Simulation summary

Q: What does r²SCAN give for S substituting for Ni at the coincidence interface of Pnma NiSi(010) with Ta-terminated WC-type TaN(0001) (solute replacing Ni, d = 0.9 Å from the interface plane, solute density 1/1.42 nm⁻², coincidence cell 5:19, twist 7.4°, ε(TaN) = 3.5%, -3%) (remark: not checked against measurements; an idealized interface, with no sites tried inside the TaN; the solute relaxes over 1 Å off that site)?
A: The E_seg vs. substitutional solute in bulk NiSi (E_seg < 0: segregation favored) is -1.99 eV.

Q: What does r²SCAN give for NiSi (MnP-type), (011) twin boundary, P on Ni site (substitutional at the most compressed Ni site, one solute per 0.66 nm²) (remark: not checked against measurements)?
A: The E_seg vs. substitutional solute in bulk NiSi (E_seg < 0: segregation favored) is -0.18 eV.

Q: What does r²SCAN+rVV10 give for Ni substituting for Si at the coincidence interface of Pnma NiSi(010) with two sheets of graphene (substituting on the most open Si site, one antisite atom per 1.13 nm², matched at 4:21 surface cells, rotated by 12.6°, graphene strained by 2.4% and 1%) (remark: not checked against measurements; an idealized interface, with no sites tried inside the graphene; the antisite atom relaxes over 1 Å off that site)?
A: The E_seg vs. substitutional solute in bulk NiSi (E_seg < 0: segregation favored) is -0.03 eV.